First-principles data

GGA-PBEsol run on tetragonal ThBiSe (space group P4/nmm), yttrium substitutional on thorium, 1 in every 8 substituted (remark: doubtful) finished: substitution energy = -0.53 eV
GGA-PBEsol run on rhombohedral ordered Ga0.5In1.5O3 (space group R3), germanium substitutional on gallium, 1 in every 4 substituted finished: substitution energy = 1.03 eV
DFT-LDA run on tetragonal Zr3Si5C8 (space group P-4), phosphorus substitutional on silicon (site 4 of 4), 1 in every 10 substituted finished: substitution energy = 1.18 eV
GGA-PBE run on trigonal ordered Si0.5Ge0.5 (space group P3m1), antimony substitutional on germanium (site 1 of 3), 1 in every 12 substituted (remark: doubtful: it includes the strain energy of another functional's geometry) finished: substitution energy = 0.98 eV
GGA-PBEsol run on tetragonal Cr2MnO4 (space group I41/amd), aluminum substitutional on manganese, 1 in every 4 substituted finished: substitution energy = -1.98 eV
PBEsol+D3(BJ) run on tetragonal Na2Zn2O3 (space group P43212), nitrogen substitutional on oxygen (4-fold site), 1 in every 12 substituted (remark: doubtful: it includes the strain energy of another functional's geometry) finished: substitution energy = 4.39 eV
r2SCAN meta-GGA run on orthorhombic HfSn3O8 (space group Pmmm), zirconium substitutional on tin (site 2 of 3), 1 in every 6 substituted finished: substitution energy = -5.28 eV
DFT-LDA run on rhombohedral GeSb2S4 (space group R3m), magnesium substitutional on antimony (site 1 of 2), 1 in every 8 substituted finished: substitution energy = -2.46 eV
vdW-DF2 run on trigonal Hf2TiCN2 (space group P3m1), fluorine substitutional on carbon, 1 in every 4 substituted (remark: doubtful: it includes the strain energy of another functional's geometry) finished: substitution energy = -1.69 eV
PET-MAD-S 1.6 (machine-learned potential) run on trigonal ordered Hf0.5Ti0.5Te2 (space group P-3m1), bismuth substitutional on hafnium, 1 in every 4 substituted (remark: doubtful: it includes the strain energy of another functional's geometry) finished: substitution energy = 2.93 eV
PET-OMat-S (machine-learned potential) run on beta-AgMgSb (space group P4/nmm), bismuth substitutional on antimony, 1 in every 8 substituted finished: substitution energy = 0.18 eV
MACE-MPA-0 (machine-learned potential) run on BiSbTe3, titanium substitutional on antimony in a sheet, 1 in every 4 substituted finished: substitution energy = -1.10 eV
GGA-PBE run on monoclinic TaNbO5 (space group Pm), phosphorus substitutional on oxygen (site 5 of 5), 1 in every 20 substituted finished: substitution energy = 5.74 eV
SevenNet-0 (machine-learned potential) run on hexagonal Rh6B2Sn5 (space group P-62m), carbon substitutional on boron (site 1 of 2), 1 in every 4 substituted finished: substitution energy = 2.24 eV
r2SCAN meta-GGA run on tetragonal Al2GaN3 (space group I4/mmm), sulfur substitutional on nitrogen (next to 2 Al and 4 Ga), 1 in every 15 substituted (remark: doubtful: it includes the strain energy of another functional's geometry) finished: substitution energy = 4.38 eV
PET-OMat-S (machine-learned potential) run on MgSi (space group P-1), Pb substituting for Mg (site 2 of 3), 1 in 18 finished: substitution energy = 1.01 eV
GGA-PBEsol run on tetragonal SrHfO3 (space group I4/mcm), fluorine substitutional on oxygen (6-fold site), 1 in every 18 substituted finished: substitution energy = 1.75 eV
PET-OMat-S (machine-learned potential) run on tetragonal CoAl (space group P4/mmm), iron substitutional on aluminum, biaxial ε∥ = -0.5% on (001), doping level 1/16 finished: substitution energy = 1.22 eV
r2SCAN meta-GGA run on cubic ordered Mg2Sn0.5Si0.5O4 (space group F-43m), aluminum substitutional on magnesium, 1 in every 8 substituted finished: substitution energy = 1.44 eV
GGA-PBE run on rhombohedral CdSiN2 (space group R3m), silver substitutional on cadmium, 1 in every 7 substituted finished: substitution energy = 0.99 eV
r2SCAN meta-GGA run on hexagonal NaPt3B (space group P6/mmm), gallium substitutional on platinum, 1 in every 18 substituted finished: substitution energy = 0.26 eV
WC run on α-Si3N4, sulfur substitutional on nitrogen (site 3 of 4), 1 in every 16 substituted (remark: doubtful: it includes the strain energy of another functional's geometry) finished: substitution energy = 5.04 eV
WC run on 2H-SiC (space group P63mc), In substituting for Si, 1 in 18 (remark: doubtful: it includes the strain energy of another functional's geometry) finished: substitution energy = 4.20 eV
GGA-PBEsol run on Mn2IrCoGe2 (space group P-6m2), Cu substituting for Ir, 1 in 6 finished: substitution energy = 0.33 eV